Task: estimate the result of a mean-field microkinetic model on rev-vdW-DF2 (worse than guessing on published processes) for thermal ALD of TiSi2 on Si/Ti-terminated C54-TiSi2(131) (axes a < b < c) from Ti(C6H6)2, then SiH4 (doses: 10 Pa for 2 s then 100 Pa for 10 s, with 5 s purges) (remark: this model missed its lab check; the model has no sink for the precursor's carbon, so any that stays limits growth; saturation is unsure, as dense layers rebuild the surface; no growth of TiSi2, with solid SiC favoured; that may be false, as this functional puts deposition too far uphill).
Answer: net GPC (Si, 400 °C) 0.00 atoms/nm² and net GPC (Ti, 400 °C) 0.00 atoms/nm²